Simulation summary

Q: What does detailed balance with unit sticking on r2SCAN+rVV10//rev-vdW-DF2 give for cyclo[C(CH2)CHCHCHCH] adsorbed on Rh(111) (remark: the same calculation in rev-vdW-DF2 missed its lab check on binding energies; the slab's lower magnetic state isn't used)?
A: The log10 of the desorption rate constant in s⁻¹ (200 °C) is -25.7, the log10 of the desorption rate constant in s⁻¹ (300 °C) is -18.0 and the log10 of the desorption rate constant in s⁻¹ (400 °C) is -12.6.

Q: What does detailed balance with unit sticking on rev-vdW-DF2 give for adsorbed [Ru(acac)3] on the (0001) surface of ruthenium (acac: acetylacetonate) (remark: this method missed its lab check on binding energies; an adsorbed state has a lower form, perhaps behind a barrier)?
A: The log10 of the desorption rate constant in s⁻¹ (200 °C) is -11.2, the log10 of the desorption rate constant in s⁻¹ (300 °C) is -5.2 and the log10 of the desorption rate constant in s⁻¹ (400 °C) is -1.1.

Task: estimate the detailed balance with unit sticking on optB88-vdW//rev-vdW-DF2 result for SiH₃Cl surface species on a Mo₃Si(110) slab with silicon termination (remark: the same calculation in rev-vdW-DF2 missed its lab check on binding energies).
Answer: log10 of the desorption rate constant in s⁻¹ (200 °C) 2.0, log10 of the desorption rate constant in s⁻¹ (300 °C) 4.6 and log10 of the desorption rate constant in s⁻¹ (400 °C) 6.4

Task: estimate the detailed balance with unit sticking on rev-vdW-DF2 result for Mo(N(CH3)2)4 adsorbed on Mo/Si-terminated tetragonal MoSi2(110) (remark: this method missed its lab check on binding energies).
Answer: log10 of the desorption rate constant in s⁻¹ (200 °C) -19.5, log10 of the desorption rate constant in s⁻¹ (300 °C) -12.0 and log10 of the desorption rate constant in s⁻¹ (400 °C) -6.7

Q: What does detailed balance with unit sticking on r2SCAN+rVV10//rev-vdW-DF2 give for SiHCl3 adsorbed on W(110) (remark: the same calculation in rev-vdW-DF2 missed its lab check on binding energies; some starts fell apart, so it may be short-lived)?
A: The log10 of the desorption rate constant in s⁻¹ (200 °C) is 9.0, the log10 of the desorption rate constant in s⁻¹ (300 °C) is 10.2 and the log10 of the desorption rate constant in s⁻¹ (400 °C) is 11.0.

Q: What does detailed balance with unit sticking on r2SCAN+rVV10//rev-vdW-DF2 give for CH₂CCHC(CH₂)OH adsorbed on Si-terminated PtSi(011) (axes b < a < c) (remark: the same calculation in rev-vdW-DF2 missed its lab check on binding energies)?
A: The log10 of the desorption rate constant in s⁻¹ (200 °C) is -17.3, the log10 of the desorption rate constant in s⁻¹ (300 °C) is -11.1 and the log10 of the desorption rate constant in s⁻¹ (400 °C) is -6.7.

Task: estimate the detailed balance with unit sticking on RPBE//rev-vdW-DF2 result for HF on Mo/N-terminated β-Mo₂N(001) (remark: the same calculation in rev-vdW-DF2 missed its lab check on binding energies).
Answer: log10 of the desorption rate constant in s⁻¹ (200 °C) 13.1, log10 of the desorption rate constant in s⁻¹ (300 °C) 13.4 and log10 of the desorption rate constant in s⁻¹ (400 °C) 13.5

Task: estimate the detailed balance with unit sticking on rev-vdW-DF2 result for HF adsorbed on Si-terminated IrSi(011) (axes b < a < c) (remark: this method missed its lab check on binding energies).
Answer: log10 of the desorption rate constant in s⁻¹ (200 °C) 10.9, log10 of the desorption rate constant in s⁻¹ (300 °C) 11.3 and log10 of the desorption rate constant in s⁻¹ (400 °C) 11.6

Task: estimate the detailed balance with unit sticking on optB88-vdW//rev-vdW-DF2 result for HI adsorbed on Ni/Si-terminated NiSi(111) (remark: the same calculation in rev-vdW-DF2 missed its lab check on binding energies; some starts fell apart, so it may be short-lived).
Answer: log10 of the desorption rate constant in s⁻¹ (200 °C) 10.6, log10 of the desorption rate constant in s⁻¹ (300 °C) 11.2 and log10 of the desorption rate constant in s⁻¹ (400 °C) 11.6

Task: estimate the detailed balance with unit sticking on optB88-vdW//rev-vdW-DF2 result for I atom adsorbed on the Al/Rh-terminated (110) surface of RhAl (remark: the same calculation in rev-vdW-DF2 missed its lab check on binding energies).
Answer: log10 of the desorption rate constant in s⁻¹ (200 °C) -18.2, log10 of the desorption rate constant in s⁻¹ (300 °C) -12.6 and log10 of the desorption rate constant in s⁻¹ (400 °C) -8.7

Q: What does detailed balance with unit sticking on RPBE//rev-vdW-DF2 give for NH₃ surface species on a NiSi₂(111) slab with silicon termination (remark: the same calculation in rev-vdW-DF2 missed its lab check on binding energies)?
A: The log10 of the desorption rate constant in s⁻¹ (200 °C) is 12.3, the log10 of the desorption rate constant in s⁻¹ (300 °C) is 12.8 and the log10 of the desorption rate constant in s⁻¹ (400 °C) is 13.1.

Task: estimate the detailed balance with unit sticking on optB88-vdW//rev-vdW-DF2 result for CH₂CCH₂_ad on N-term. ε-TaN(101̄1) (remark: the same calculation in rev-vdW-DF2 missed its lab check on binding energies).
Answer: log10 of the desorption rate constant in s⁻¹ (200 °C) -17.6, log10 of the desorption rate constant in s⁻¹ (300 °C) -11.4 and log10 of the desorption rate constant in s⁻¹ (400 °C) -7.0

Q: What does detailed balance with unit sticking on RPBE//rev-vdW-DF2 give for Si/Ti-terminated Ti₅Si₃(0001) with adsorbed SiH₃CH₃ (remark: the same calculation in rev-vdW-DF2 missed its lab check on binding energies; its magnetic state may differ from rev-vdW-DF2's; the program warned about an electronic state)?
A: The log10 of the desorption rate constant in s⁻¹ (200 °C) is -0.2, the log10 of the desorption rate constant in s⁻¹ (300 °C) is 2.8 and the log10 of the desorption rate constant in s⁻¹ (400 °C) is 4.9.

Q: What does detailed balance with unit sticking on r2SCAN+rVV10//rev-vdW-DF2 give for adsorbed CH₂CCHCCH on Mo(321) (remark: the same calculation in rev-vdW-DF2 missed its lab check on binding energies)?
A: The log10 of the desorption rate constant in s⁻¹ (200 °C) is -48.3, the log10 of the desorption rate constant in s⁻¹ (300 °C) is -36.4 and the log10 of the desorption rate constant in s⁻¹ (400 °C) is -28.1.

Task: estimate the detailed balance with unit sticking on optB88-vdW//rev-vdW-DF2 result for SiCl2F2 adsorbed on Co/Si-terminated CoSi(100) (remark: the same calculation in rev-vdW-DF2 missed its lab check on binding energies; an adsorbed state has a lower form, perhaps behind a barrier).
Answer: log10 of the desorption rate constant in s⁻¹ (200 °C) 10.8, log10 of the desorption rate constant in s⁻¹ (300 °C) 11.7 and log10 of the desorption rate constant in s⁻¹ (400 °C) 12.3

Task: estimate the detailed balance with unit sticking on optB88-vdW//rev-vdW-DF2 result for SiI₃OH* on Si-terminated t-WSi₂(112) (remark: the same calculation in rev-vdW-DF2 missed its lab check on binding energies).
Answer: log10 of the desorption rate constant in s⁻¹ (200 °C) 9.1, log10 of the desorption rate constant in s⁻¹ (300 °C) 10.6 and log10 of the desorption rate constant in s⁻¹ (400 °C) 11.6

Task: estimate the detailed balance with unit sticking on optB88-vdW//rev-vdW-DF2 result for Hf/N-terminated HfN(100) with adsorbed CO₂ (remark: the same calculation in rev-vdW-DF2 missed its lab check on binding energies; the program warned about an electronic state).
Answer: log10 of the desorption rate constant in s⁻¹ (200 °C) -3.1, log10 of the desorption rate constant in s⁻¹ (300 °C) 0.2 and log10 of the desorption rate constant in s⁻¹ (400 °C) 2.5

Task: estimate the detailed balance with unit sticking on r2SCAN+rVV10//rev-vdW-DF2 result for RuF₃ on CsCl-type RuSi(110) terminated by both Ru and Si (remark: the same calculation in rev-vdW-DF2 missed its lab check on binding energies).
Answer: log10 of the desorption rate constant in s⁻¹ (200 °C) -21.4, log10 of the desorption rate constant in s⁻¹ (300 °C) -14.3 and log10 of the desorption rate constant in s⁻¹ (400 °C) -9.3

Task: estimate the detailed balance with unit sticking on r2SCAN+rVV10//rev-vdW-DF2 result for CH₃OH surface species on an Al₃Ta(110) slab with aluminum termination (remark: the same calculation in rev-vdW-DF2 missed its lab check on binding energies).
Answer: log10 of the desorption rate constant in s⁻¹ (200 °C) 8.0, log10 of the desorption rate constant in s⁻¹ (300 °C) 9.3 and log10 of the desorption rate constant in s⁻¹ (400 °C) 10.2

Q: What does detailed balance with unit sticking on RPBE//rev-vdW-DF2 give for CH3 adsorbed on Al/Sc-terminated Al3Sc(111) (remark: the same calculation in rev-vdW-DF2 missed its lab check on binding energies)?
A: The log10 of the desorption rate constant in s⁻¹ (200 °C) is -0.2, the log10 of the desorption rate constant in s⁻¹ (300 °C) is 2.7 and the log10 of the desorption rate constant in s⁻¹ (400 °C) is 4.6.

Q: What does detailed balance with unit sticking on r2SCAN+rVV10//rev-vdW-DF2 give for SiCl3CH3 adsorbed on Si-terminated CoSi2(111) (remark: the same calculation in rev-vdW-DF2 missed its lab check on binding energies)?
A: The log10 of the desorption rate constant in s⁻¹ (200 °C) is 12.2, the log10 of the desorption rate constant in s⁻¹ (300 °C) is 12.8 and the log10 of the desorption rate constant in s⁻¹ (400 °C) is 13.1.

Q: What does detailed balance with unit sticking on rev-vdW-DF2 give for SiF4 adsorbed on Si-terminated ZrSi2(021) (axes c < a < b) (remark: this method missed its lab check on binding energies)?
A: The log10 of the desorption rate constant in s⁻¹ (200 °C) is 13.1, the log10 of the desorption rate constant in s⁻¹ (300 °C) is 13.3 and the log10 of the desorption rate constant in s⁻¹ (400 °C) is 13.4.

Q: What does detailed balance with unit sticking on r2SCAN+rVV10//rev-vdW-DF2 give for Ir(C₂H₄)₂(acac)/Ir(111) (acac: acetylacetonate) (remark: the same calculation in rev-vdW-DF2 missed its lab check on binding energies)?
A: The log10 of the desorption rate constant in s⁻¹ (200 °C) is -12.2, the log10 of the desorption rate constant in s⁻¹ (300 °C) is -6.6 and the log10 of the desorption rate constant in s⁻¹ (400 °C) is -2.6.

Q: What does detailed balance with unit sticking on r2SCAN+rVV10//rev-vdW-DF2 give for HMe-amd adsorbed on Si-terminated MnP-type RhSi(011) (axes b < a < c) (HMe-amd: N,N'-dimethylacetamidine) (remark: the same calculation in rev-vdW-DF2 missed its lab check on binding energies)?
A: The log10 of the desorption rate constant in s⁻¹ (200 °C) is -5.8, the log10 of the desorption rate constant in s⁻¹ (300 °C) is -1.8 and the log10 of the desorption rate constant in s⁻¹ (400 °C) is 1.1.